DFT results

DFT (r2SCAN) predicts that the magnesium niobium oxide Mg3Nb2O8 (R-3m) has a mean electronic relative permittivity of 3.371, a long-wavelength refractive index (mean over directions) of 1.836 and a birefringence (extraordinary less ordinary index) of 0.033.
GAM gives Al1 As1 S1 Si1 (P3m1) a mean electronic relative permittivity of 7.202, a long-wavelength refractive index (mean over directions) of 2.684 and a birefringence (extraordinary less ordinary index) of -0.578.
DFT (PBEsol) predicts that As1 I1 Ra2 (R-3m) ([11-20] axis strained by -3%, remaining dimensions unchanged) (remark: doubtful) has a mean electronic relative permittivity of 6.491 and a long-wavelength refractive index (mean over directions) of 2.548.
DFT (PBEsol) gives the lithium scandium tin oxide LiScSn2O6 (R3) a mean electronic relative permittivity of 4.497, a long-wavelength refractive index (mean over directions) of 2.121 and a birefringence (extraordinary less ordinary index) of -0.041.
DFT (PBEsol) gives Ge3 Mg4 N8 Si1 (P1) a mean electronic relative permittivity of 4.882 and a long-wavelength refractive index (mean over directions) of 2.209.
EV93 predicts that Cd1 In2 O6 Si1 (R3) (+2.25% equibiaxial strain in (0001)) has a mean electronic relative permittivity of 4.454, a long-wavelength refractive index (mean over directions) of 2.110 and a birefringence (extraordinary less ordinary index) of -0.082.
r²SCAN+D3(BJ)-ATM gives Cs2TiI2Br4 (I4/mmm) a mean electronic relative permittivity of 4.119 and a long-wavelength refractive index (mean over directions) of 2.030.
DFT (PBEsol) predicts that the lithium thallium gallium telluride Li2TlGaTe4 (I-4) (-1% [001] uniaxial strain) (remark: doubtful) has a mean electronic relative permittivity of 8.888 and a long-wavelength refractive index (mean over directions) of 2.981.
r²SCAN+D3(BJ)-ATM gives Rh2O3(II)-type Ga2O3 (+2% equibiaxial strain in (100)) a mean electronic relative permittivity of 4.275 and a long-wavelength refractive index (mean over directions) of 2.068. Experiment gives unstrained Ga2O3 (C2/m) a refractive index of 1.88 (single crystal, at 980 nm, higher of two values). Experiment gives unstrained Ga2O3 (β, C2/m) an electronic permittivity of 3.53.
DFT (PBEsol) gives the lithium barium antimonide Li4BaSb2 (R-3m) (remark: doubtful) a mean electronic relative permittivity of 10.09 and a long-wavelength refractive index (mean over directions) of 3.176.
HLE16 predicts that As2 Ga5 P3 (C2) has a mean electronic relative permittivity of 9.141 and a long-wavelength refractive index (mean over directions) of 3.023.
EV93 predicts that BaSrCdMoO6 (F-43m) (on the lattice of BaSrZnMoO6) has a mean electronic relative permittivity of 4.870, a long-wavelength refractive index (mean over directions) of 2.207 and a birefringence (extraordinary less ordinary index) of 0.000.